First-principles data

- Hf4 In5 Zn2 (P2/m, monoclinic): DFT (r2SCAN) average distance from Hf to its 12 nearest neighbors 3.057 Å